Nb2Fe3Ga in No. 194 by r²SCAN → formation enthalpy -0.2 eV atom⁻¹
Ag4HgGe2S7 in No. 9 by r2SCAN+rVV10 → formation enthalpy -0.3 eV atom⁻¹